Compound  Case  Functional  Remark  Bader charge of W (ground state) [e]  Bader charge of W (with the core hole, counting its charge) [e]  Range of the initial-state W 4f7/2 shifts over the like atoms (highest less lowest) [eV]
pristine W(110)  surface W atom (bonded to 10 W, and to F of the adsorbate; level with the adsorbate-free surface's top heavy atom; one of 4 alike) beside the adsorbed product of the step MoF6 → MoF5* + F*, θ = 0.88 nm⁻²  r2SCAN on r2SCAN+rVV10 geometries  the product may have lower forms  0.26  -0.27  0.11